First-principles data

Br3Rh (C2/m, no. 12)
functional: rev-vdW-DF2
remark: has imaginary modes
nearest-neighbor Br-Br distance: 3.393 Å
d_min(Br-Rh): 2.494 Å